{"compound": "gas-phase formation of MoO2(OOH)Br and HBr from MoO2Br2 and H2O2 by protonolysis", "method": "transition-state theory with Eckart tunneling on CCSD(T)//ωB97X-D3(BJ)", "remark": "the same calculation in ωB97M-V missed its lab check on rates; its basis overbinds saddles with such heavy atoms, so the barrier is probably too low", "decadic logarithm of the reaction rate constant in cm³ per molecule per second at 100 °C in the high-pressure limit": -20.7, "decadic logarithm of the reaction rate constant in cm³ per molecule per second at 200 °C in the high-pressure limit": -19.4, "decadic logarithm of the reaction rate constant in cm³ per molecule per second at 300 °C in the high-pressure limit": -18.6, "decadic logarithm of the reaction rate constant in cm³ per molecule per second at 400 °C in the high-pressure limit": -18.0}
{"compound": "formation of CoH(CH2CHCH2)(OH)(CO)2 from Co(CH2CHCH2)(CO)2 and H2O by gas-phase oxidative addition", "method": "transition-state theory with Eckart tunneling on ωB97M-V//ωB97X-D3(BJ)", "remark": "this method missed its lab check on rates; may be far slower at low pressure", "decadic logarithm of the reaction rate constant in cm³ per molecule per second at 100 °C in the high-pressure limit": -34.2, "decadic logarithm of the reaction rate constant in cm³ per molecule per second at 200 °C in the high-pressure limit": -29.9, "decadic logarithm of the reaction rate constant in cm³ per molecule per second at 300 °C in the high-pressure limit": -27.0, "decadic logarithm of the reaction rate constant in cm³ per molecule per second at 400 °C in the high-pressure limit": -24.9}
{"compound": "formation of OsH(O)3(SiH3O) from OsO4 and SiH4 via gas-phase addition", "method": "transition-state theory with Eckart tunneling on CCSD(T)//ωB97X-D3(BJ)", "remark": "not checked against measurements; may be far slower at low pressure; its basis overbinds saddles with such heavy atoms, so the barrier is probably too low", "decadic logarithm of the reaction rate constant in cm³ per molecule per second at 100 °C in the high-pressure limit": -31.2, "decadic logarithm of the reaction rate constant in cm³ per molecule per second at 200 °C in the high-pressure limit": -27.2, "decadic logarithm of the reaction rate constant in cm³ per molecule per second at 300 °C in the high-pressure limit": -24.6, "decadic logarithm of the reaction rate constant in cm³ per molecule per second at 400 °C in the high-pressure limit": -22.7}
{"compound": "gas-phase reaction MoF6 + Si(NH2)(OSiH3)3 → Mo(NHSi(OSiH3)3)F5 + HF", "system": "second reactant: a molecular model of an amino group on oxide; surface modeled: silicon oxynitride", "method": "transition-state theory with Eckart tunneling on ωB97M-V//ωB97X-D3(BJ)", "remark": "not checked against measurements", "decadic logarithm of the reaction rate constant in cm³ per molecule per second at 100 °C in the high-pressure limit": -25.9, "decadic logarithm of the reaction rate constant in cm³ per molecule per second at 200 °C in the high-pressure limit": -24.0, "decadic logarithm of the reaction rate constant in cm³ per molecule per second at 300 °C in the high-pressure limit": -22.7, "decadic logarithm of the reaction rate constant in cm³ per molecule per second at 400 °C in the high-pressure limit": -21.8}
{"compound": "gas-phase protolysis IrCp(CO)2 + HCl → IrCl(CO)2 + CpH", "method": "transition-state theory with Eckart tunneling on CCSD(T)//ωB97X-D3(BJ)", "remark": "the same calculation in ωB97M-V missed its lab check on rates; a lower saddle may exist; its basis overbinds saddles with such heavy atoms, so the barrier is probably too low", "decadic logarithm of the reaction rate constant in cm³ per molecule per second at 100 °C in the high-pressure limit": -33.7, "decadic logarithm of the reaction rate constant in cm³ per molecule per second at 200 °C in the high-pressure limit": -29.5, "decadic logarithm of the reaction rate constant in cm³ per molecule per second at 300 °C in the high-pressure limit": -26.7, "decadic logarithm of the reaction rate constant in cm³ per molecule per second at 400 °C in the high-pressure limit": -24.7}
{"compound": "NbBr5 + CH3 → NbBr4 + CH3Br (abstraction, gas phase)", "method": "transition-state theory with Eckart tunneling on r2SCAN-D4//ωB97X-D3(BJ)", "remark": "not checked against measurements", "decadic logarithm of the reaction rate constant in cm³ per molecule per second at 100 °C in the high-pressure limit": -12.6, "decadic logarithm of the reaction rate constant in cm³ per molecule per second at 200 °C in the high-pressure limit": -12.5, "decadic logarithm of the reaction rate constant in cm³ per molecule per second at 300 °C in the high-pressure limit": -12.5, "decadic logarithm of the reaction rate constant in cm³ per molecule per second at 400 °C in the high-pressure limit": -12.4}
{"compound": "gas-phase insertion Pt(MeCp)(CH3)3 + SiH2 → Pt(SiH2CH3)(MeCp)(CH3)2", "method": "transition-state theory with Eckart tunneling on PW6B95-D3(BJ)//ωB97X-D3(BJ)", "remark": "the same calculation in ωB97M-V missed its lab check on rates; a lower saddle may exist; may be far slower at low pressure", "decadic logarithm of the reaction rate constant in cm³ per molecule per second at 100 °C in the high-pressure limit": -14.1, "decadic logarithm of the reaction rate constant in cm³ per molecule per second at 200 °C in the high-pressure limit": -14.2, "decadic logarithm of the reaction rate constant in cm³ per molecule per second at 300 °C in the high-pressure limit": -14.3, "decadic logarithm of the reaction rate constant in cm³ per molecule per second at 400 °C in the high-pressure limit": -14.3}
{"compound": "the gas-phase abstraction WOF4 + CH3 → WOF3 + CH3F", "method": "transition-state theory with Eckart tunneling on CCSD(T)//ωB97X-D3(BJ)", "remark": "not checked against measurements; strong spin-orbit coupling is left out; its basis overbinds saddles with such heavy atoms, so the barrier is probably too low", "decadic logarithm of the reaction rate constant in cm³ per molecule per second at 100 °C in the high-pressure limit": -28.6, "decadic logarithm of the reaction rate constant in cm³ per molecule per second at 200 °C in the high-pressure limit": -25.2, "decadic logarithm of the reaction rate constant in cm³ per molecule per second at 300 °C in the high-pressure limit": -22.9, "decadic logarithm of the reaction rate constant in cm³ per molecule per second at 400 °C in the high-pressure limit": -21.3}
{"compound": "gas-phase reaction Al(CH3CH(CH3)O)(CH3)2 + cyclo[CH2SiH2CH2SiH2] → Al(CH2SiH2CH2SiH2CH3)(CH3CH(CH3)O)(CH3)", "system": "second reactant: a molecular model of a carbosilane ring of two Si; surface modeled: a low-k organosilicate", "method": "transition-state theory with Eckart tunneling on r2SCAN-D4//ωB97X-D3(BJ)", "remark": "not checked against measurements; another of the model's groups binds in the highest saddle, which may lie too low", "decadic logarithm of the reaction rate constant in cm³ per molecule per second at 100 °C in the high-pressure limit": -28.7, "decadic logarithm of the reaction rate constant in cm³ per molecule per second at 200 °C in the high-pressure limit": -26.1, "decadic logarithm of the reaction rate constant in cm³ per molecule per second at 300 °C in the high-pressure limit": -24.4, "decadic logarithm of the reaction rate constant in cm³ per molecule per second at 400 °C in the high-pressure limit": -23.2}
{"compound": "vapor-phase conversion of WF6 and Si2H6 into WHF5 and SiH3SiH2F by exchange of ligands", "method": "transition-state theory with Eckart tunneling on PW6B95-D3(BJ)//ωB97X-D3(BJ)", "remark": "not checked against measurements", "decadic logarithm of the reaction rate constant in cm³ per molecule per second at 100 °C in the high-pressure limit": -28.6, "decadic logarithm of the reaction rate constant in cm³ per molecule per second at 200 °C in the high-pressure limit": -25.5, "decadic logarithm of the reaction rate constant in cm³ per molecule per second at 300 °C in the high-pressure limit": -23.4, "decadic logarithm of the reaction rate constant in cm³ per molecule per second at 400 °C in the high-pressure limit": -22.0}
{"compound": "the gas-phase addition CrO2Cl2 + NH3 → CrO(NH2)(OH)Cl2", "method": "transition-state theory with Eckart tunneling on r2SCAN-D4//ωB97X-D3(BJ)", "remark": "not checked against measurements; may be far slower at low pressure", "decadic logarithm of the reaction rate constant in cm³ per molecule per second at 100 °C in the high-pressure limit": -30.4, "decadic logarithm of the reaction rate constant in cm³ per molecule per second at 200 °C in the high-pressure limit": -26.8, "decadic logarithm of the reaction rate constant in cm³ per molecule per second at 300 °C in the high-pressure limit": -24.5, "decadic logarithm of the reaction rate constant in cm³ per molecule per second at 400 °C in the high-pressure limit": -22.8}
{"compound": "the gas-phase reaction CH3C(O)OH + Si(NH2)4 → NH3 + Si(NH2)3(OC(O)(CH3))", "system": "second reactant: a molecular model of an amino group; surface modeled: silicon nitride", "method": "transition-state theory with Eckart tunneling on r2SCAN-D4//ωB97X-D3(BJ)", "remark": "not checked against measurements; overstated, as the saddle lies below the reactants", "decadic logarithm of the reaction rate constant in cm³ per molecule per second at 100 °C in the high-pressure limit": -11.3, "decadic logarithm of the reaction rate constant in cm³ per molecule per second at 200 °C in the high-pressure limit": -12.1, "decadic logarithm of the reaction rate constant in cm³ per molecule per second at 300 °C in the high-pressure limit": -12.6, "decadic logarithm of the reaction rate constant in cm³ per molecule per second at 400 °C in the high-pressure limit": -12.9}
{"compound": "abstraction reaction Nb(CH3)3Cl2 + H → Nb(CH3)3Cl + HCl in the gas phase", "method": "transition-state theory with Eckart tunneling on ωB97M-V//ωB97X-D3(BJ)", "remark": "not checked against measurements", "decadic logarithm of the reaction rate constant in cm³ per molecule per second at 100 °C in the high-pressure limit": -14.2, "decadic logarithm of the reaction rate constant in cm³ per molecule per second at 200 °C in the high-pressure limit": -13.4, "decadic logarithm of the reaction rate constant in cm³ per molecule per second at 300 °C in the high-pressure limit": -12.8, "decadic logarithm of the reaction rate constant in cm³ per molecule per second at 400 °C in the high-pressure limit": -12.4}
{"compound": "vapor-phase conversion of TiF4 and SiH2I2 into TiF3I and SiH2FI by exchange of ligands", "method": "transition-state theory with Eckart tunneling on ωB97M-V//ωB97X-D3(BJ)", "remark": "not checked against measurements", "decadic logarithm of the reaction rate constant in cm³ per molecule per second at 100 °C in the high-pressure limit": -24.2, "decadic logarithm of the reaction rate constant in cm³ per molecule per second at 200 °C in the high-pressure limit": -22.1, "decadic logarithm of the reaction rate constant in cm³ per molecule per second at 300 °C in the high-pressure limit": -20.7, "decadic logarithm of the reaction rate constant in cm³ per molecule per second at 400 °C in the high-pressure limit": -19.8}
{"compound": "formation of CuHClI from CuCl and HI by gas-phase oxidative addition", "method": "transition-state theory with Eckart tunneling on PW6B95-D3(BJ)//ωB97X-D3(BJ)", "remark": "the same calculation in ωB97M-V missed its lab check on rates; needs a change of spin, so may be far slower; may be far slower at low pressure; a path in another spin may be far faster", "log10 of the high-pressure rate constant k_∞ (cm³ molecule⁻¹ s⁻¹) on the triplet potential energy surface at T = 100 °C": -41.0, "log10 of the high-pressure rate constant k_∞ (cm³ molecule⁻¹ s⁻¹) on the triplet potential energy surface at T = 200 °C": -34.6, "log10 of the high-pressure rate constant k_∞ (cm³ molecule⁻¹ s⁻¹) on the triplet potential energy surface at T = 300 °C": -30.5, "log10 of the high-pressure rate constant k_∞ (cm³ molecule⁻¹ s⁻¹) on the triplet potential energy surface at T = 400 °C": -27.5}
{"compound": "formation of MoH(O)(OH)Cl2 from MoO2Cl2 and H2 via gas-phase addition", "method": "transition-state theory with Eckart tunneling on PBE0-D3(BJ)//ωB97X-D3(BJ)", "remark": "not checked against measurements; may be far slower at low pressure", "decadic logarithm of the reaction rate constant in cm³ per molecule per second at 100 °C in the high-pressure limit": -33.7, "decadic logarithm of the reaction rate constant in cm³ per molecule per second at 200 °C in the high-pressure limit": -29.4, "decadic logarithm of the reaction rate constant in cm³ per molecule per second at 300 °C in the high-pressure limit": -26.4, "decadic logarithm of the reaction rate constant in cm³ per molecule per second at 400 °C in the high-pressure limit": -24.2}
{"compound": "vapor-phase conversion of SiHCl3 and AlH3 into SiH2Cl2 and AlH2Cl by exchange of ligands", "method": "transition-state theory with Eckart tunneling on r2SCAN-D4//ωB97X-D3(BJ)", "remark": "not checked against measurements; overstated, as the saddle lies below the reactants", "decadic logarithm of the reaction rate constant in cm³ per molecule per second at 100 °C in the high-pressure limit": -13.4, "decadic logarithm of the reaction rate constant in cm³ per molecule per second at 200 °C in the high-pressure limit": -13.4, "decadic logarithm of the reaction rate constant in cm³ per molecule per second at 300 °C in the high-pressure limit": -13.4, "decadic logarithm of the reaction rate constant in cm³ per molecule per second at 400 °C in the high-pressure limit": -13.4}
{"compound": "gas-phase reaction WF6 + cyclo[NHSiH2NHSiH2] → W(NHSiH2NHSiH2F)F5", "system": "second reactant: a molecular model of a silazane ring of two Si; surface modeled: silicon nitride", "method": "transition-state theory with Eckart tunneling on ωB97M-V//ωB97X-D3(BJ)", "remark": "not checked against measurements; a structure keeps a stray imaginary mode; overstated, as the saddle lies below the reactants", "decadic logarithm of the reaction rate constant in cm³ per molecule per second at 100 °C in the high-pressure limit": -15.3, "decadic logarithm of the reaction rate constant in cm³ per molecule per second at 200 °C in the high-pressure limit": -15.3, "decadic logarithm of the reaction rate constant in cm³ per molecule per second at 300 °C in the high-pressure limit": -15.3, "decadic logarithm of the reaction rate constant in cm³ per molecule per second at 400 °C in the high-pressure limit": -15.2}
{"compound": "gas-phase silylation Cu(iPr-amd) + Si2H6 → Cu(SiH3) + SiH3N(C(CH3)(NCH(CH3)2))(CH(CH3)2)", "system": "iPr-amd: N,N'-diisopropylacetamidinate", "method": "transition-state theory with Eckart tunneling on PBE0-D3(BJ)//ωB97X-D3(BJ)", "remark": "not checked against measurements; overstated, as the saddle lies below the reactants", "decadic logarithm of the reaction rate constant in cm³ per molecule per second at 100 °C in the high-pressure limit": -9.6, "decadic logarithm of the reaction rate constant in cm³ per molecule per second at 200 °C in the high-pressure limit": -10.5, "decadic logarithm of the reaction rate constant in cm³ per molecule per second at 300 °C in the high-pressure limit": -11.3, "decadic logarithm of the reaction rate constant in cm³ per molecule per second at 400 °C in the high-pressure limit": -11.9}
{"compound": "the gas-phase ligand exchange SiCl(CH3)3 + SiH3N(CH3)2 → SiCl(CH3)2(N(CH3)2) + SiH3CH3", "method": "transition-state theory with Eckart tunneling on PBE0-D3(BJ)//ωB97X-D3(BJ)", "remark": "not checked against measurements", "decadic logarithm of the reaction rate constant in cm³ per molecule per second at 100 °C in the high-pressure limit": -40.9, "decadic logarithm of the reaction rate constant in cm³ per molecule per second at 200 °C in the high-pressure limit": -35.8, "decadic logarithm of the reaction rate constant in cm³ per molecule per second at 300 °C in the high-pressure limit": -32.5, "decadic logarithm of the reaction rate constant in cm³ per molecule per second at 400 °C in the high-pressure limit": -30.1}
{"compound": "the gas-phase abstraction Al(CH3CH(CH3)O)(CH3)2 + OH → Al(CH3CH(CH2)O)(CH3)2 + H2O", "method": "transition-state theory with Eckart tunneling on ωB97M-V//ωB97X-D3(BJ)", "remark": "in ωB97M-V at 300 °C it's limited by collisions, so only an upper bound; overstated, as the saddle lies below the reactants; the pair may be trapped as a complex", "decadic logarithm of the reaction rate constant in cm³ per molecule per second at 100 °C in the high-pressure limit": -9.2, "decadic logarithm of the reaction rate constant in cm³ per molecule per second at 200 °C in the high-pressure limit": -9.2, "decadic logarithm of the reaction rate constant in cm³ per molecule per second at 300 °C in the high-pressure limit": -9.2, "decadic logarithm of the reaction rate constant in cm³ per molecule per second at 400 °C in the high-pressure limit": -9.4}
{"compound": "the gas-phase silylation AlF3 + SiH2Cl2 → Al(SiHCl2)F2 + HF", "method": "transition-state theory with Eckart tunneling on CCSD(T)//ωB97X-D3(BJ)", "remark": "not checked against measurements", "decadic logarithm of the reaction rate constant in cm³ per molecule per second at 100 °C in the high-pressure limit": -39.4, "decadic logarithm of the reaction rate constant in cm³ per molecule per second at 200 °C in the high-pressure limit": -34.0, "decadic logarithm of the reaction rate constant in cm³ per molecule per second at 300 °C in the high-pressure limit": -30.4, "decadic logarithm of the reaction rate constant in cm³ per molecule per second at 400 °C in the high-pressure limit": -27.8}
{"compound": "vapor-phase conversion of MoO3 and CO to MoO2 and CO2 via oxygen transfer", "method": "transition-state theory with Eckart tunneling on CCSD(T)//ωB97X-D3(BJ)", "remark": "the same calculation in ωB97M-V missed its lab check on rates; in ωB97M-V at 300 °C it's limited by the products' separation, so only an upper bound; part of the path wasn't followed, so the barrier may be higher; needs a change of spin, so may be far slower; overstated, as the saddle lies below the reactants; the pair may be trapped as a complex; its basis overbinds saddles with such heavy atoms, so the barrier is probably too low", "log10 of the singlet-channel high-pressure limiting rate coefficient in cm³ molecule⁻¹ s⁻¹ at 100 °C": -16.5, "log10 of the singlet-channel high-pressure limiting rate coefficient in cm³ molecule⁻¹ s⁻¹ at 200 °C": -14.9, "log10 of the singlet-channel high-pressure limiting rate coefficient in cm³ molecule⁻¹ s⁻¹ at 300 °C": -13.8, "log10 of the singlet-channel high-pressure limiting rate coefficient in cm³ molecule⁻¹ s⁻¹ at 400 °C": -13.1}
{"compound": "gas-phase reaction Ru(C2H5)Cp(CO)2 + SiF(OSiH3)3 → RuCpF(CO)2 + Si(OSiH3)3(CH2CH3)", "system": "second reactant: a molecular model of a fluoride; surface modeled: silica", "method": "transition-state theory with Eckart tunneling on ωB97M-V//ωB97X-D3(BJ)", "remark": "not checked against measurements; part of the path wasn't followed, so the barrier may be higher", "decadic logarithm of the reaction rate constant in cm³ per molecule per second at 100 °C in the high-pressure limit": -43.3, "decadic logarithm of the reaction rate constant in cm³ per molecule per second at 200 °C in the high-pressure limit": -37.7, "decadic logarithm of the reaction rate constant in cm³ per molecule per second at 300 °C in the high-pressure limit": -34.0, "decadic logarithm of the reaction rate constant in cm³ per molecule per second at 400 °C in the high-pressure limit": -31.4}
{"compound": "gas-phase reaction MoOCl4 + Si(NH2)(OSiH3)3 → Mo(OSi(OSiH3)3)(NH2)Cl4", "system": "second reactant: a molecular model of an amino group on oxide; surface modeled: silicon oxynitride", "method": "transition-state theory with Eckart tunneling on PW6B95-D3(BJ)//ωB97X-D3(BJ) (ωB97X-V for some structures)", "remark": "not checked against measurements", "decadic logarithm of the reaction rate constant in cm³ per molecule per second at 100 °C in the high-pressure limit": -27.2, "decadic logarithm of the reaction rate constant in cm³ per molecule per second at 200 °C in the high-pressure limit": -25.2, "decadic logarithm of the reaction rate constant in cm³ per molecule per second at 300 °C in the high-pressure limit": -23.8, "decadic logarithm of the reaction rate constant in cm³ per molecule per second at 400 °C in the high-pressure limit": -22.8}
{"compound": "the gas-phase reaction MoOCl4 + B(OH)(OSiH3)2 → MoO(OB(OSiH3)2)Cl3 + HCl", "system": "second reactant: a molecular model of boron's hydroxyl; surface modeled: silica", "method": "transition-state theory with Eckart tunneling on PBE0-D3(BJ)//ωB97X-D3(BJ)", "remark": "not checked against measurements", "decadic logarithm of the reaction rate constant in cm³ per molecule per second at 100 °C in the high-pressure limit": -18.7, "decadic logarithm of the reaction rate constant in cm³ per molecule per second at 200 °C in the high-pressure limit": -18.1, "decadic logarithm of the reaction rate constant in cm³ per molecule per second at 300 °C in the high-pressure limit": -17.6, "decadic logarithm of the reaction rate constant in cm³ per molecule per second at 400 °C in the high-pressure limit": -17.3}
{"compound": "formation of PtH(CH3)Cl2(CO)2 from PtCl2(CO)2 and CH4 by gas-phase oxidative addition", "method": "transition-state theory with Eckart tunneling on PBE0-D3(BJ)//ωB97X-D3(BJ)", "remark": "the same calculation in ωB97M-V missed its lab check on rates; may be far slower at low pressure", "decadic logarithm of the reaction rate constant in cm³ per molecule per second at 100 °C in the high-pressure limit": -42.6, "decadic logarithm of the reaction rate constant in cm³ per molecule per second at 200 °C in the high-pressure limit": -36.2, "decadic logarithm of the reaction rate constant in cm³ per molecule per second at 300 °C in the high-pressure limit": -32.0, "decadic logarithm of the reaction rate constant in cm³ per molecule per second at 400 °C in the high-pressure limit": -29.0}
{"compound": "vapor-phase conversion of ZrCl4 and Zn(C2H5)2 into Zr(C2H5)Cl3 and Zn(C2H5)Cl by exchange of ligands", "method": "transition-state theory with Eckart tunneling on ωB97M-V//ωB97X-D3(BJ)", "remark": "not checked against measurements; overstated, as the saddle lies below the reactants", "decadic logarithm of the reaction rate constant in cm³ per molecule per second at 100 °C in the high-pressure limit": -13.2, "decadic logarithm of the reaction rate constant in cm³ per molecule per second at 200 °C in the high-pressure limit": -13.7, "decadic logarithm of the reaction rate constant in cm³ per molecule per second at 300 °C in the high-pressure limit": -13.9, "decadic logarithm of the reaction rate constant in cm³ per molecule per second at 400 °C in the high-pressure limit": -14.1}
{"compound": "gas-phase reaction NH3 + SiCl(OSiH3)3 → HCl + Si(NH2)(OSiH3)3", "system": "second reactant: a molecular model of a chloride; surface modeled: silica", "method": "transition-state theory with Eckart tunneling on PW6B95-D3(BJ)//ωB97X-D3(BJ)", "remark": "not checked against measurements", "decadic logarithm of the reaction rate constant in cm³ per molecule per second at 100 °C in the high-pressure limit": -20.4, "decadic logarithm of the reaction rate constant in cm³ per molecule per second at 200 °C in the high-pressure limit": -19.2, "decadic logarithm of the reaction rate constant in cm³ per molecule per second at 300 °C in the high-pressure limit": -18.4, "decadic logarithm of the reaction rate constant in cm³ per molecule per second at 400 °C in the high-pressure limit": -17.7}
{"compound": "gas-phase protolysis WH2Cp2 + HCl → WHCp2Cl + H2", "method": "transition-state theory with Eckart tunneling on ωB97M-V//ωB97X-D3(BJ)", "remark": "this method missed its lab check on rates", "decadic logarithm of the reaction rate constant in cm³ per molecule per second at 100 °C in the high-pressure limit": -29.1, "decadic logarithm of the reaction rate constant in cm³ per molecule per second at 200 °C in the high-pressure limit": -25.6, "decadic logarithm of the reaction rate constant in cm³ per molecule per second at 300 °C in the high-pressure limit": -23.3, "decadic logarithm of the reaction rate constant in cm³ per molecule per second at 400 °C in the high-pressure limit": -21.6}
{"compound": "vapor-phase conversion of ZrCl4 and SiH2I2 into ZrCl3I and SiH2ClI by exchange of ligands", "method": "transition-state theory with Eckart tunneling on r2SCAN-D4//ωB97X-D3(BJ)", "remark": "not checked against measurements", "decadic logarithm of the reaction rate constant in cm³ per molecule per second at 100 °C in the high-pressure limit": -26.1, "decadic logarithm of the reaction rate constant in cm³ per molecule per second at 200 °C in the high-pressure limit": -23.7, "decadic logarithm of the reaction rate constant in cm³ per molecule per second at 300 °C in the high-pressure limit": -22.1, "decadic logarithm of the reaction rate constant in cm³ per molecule per second at 400 °C in the high-pressure limit": -21.0}
{"compound": "gas-phase ligand exchange Ru(EtCp)(dmpd) + Al(CH3)3 → Ru(dmpd)(CH3) + Al(EtCp)(CH3)2", "system": "dmpd: 2,4-dimethylpentadienyl", "method": "transition-state theory with Eckart tunneling on PW6B95-D3(BJ)//ωB97X-D3(BJ)", "remark": "not checked against measurements; in ωB97M-V at 300 °C it's limited by the products' separation, so only an upper bound", "decadic logarithm of the reaction rate constant in cm³ per molecule per second at 100 °C in the high-pressure limit": -40.7, "decadic logarithm of the reaction rate constant in cm³ per molecule per second at 200 °C in the high-pressure limit": -33.7, "decadic logarithm of the reaction rate constant in cm³ per molecule per second at 300 °C in the high-pressure limit": -29.2, "decadic logarithm of the reaction rate constant in cm³ per molecule per second at 400 °C in the high-pressure limit": -26.1}